DFT results

r²SCAN gives Ca3Ru in C2/m a net spin moment of 0.00 μB per atom. r²SCAN predicts that Hf2Ni5N in P2_1/m has an E_f of -0.65 eV atom⁻¹.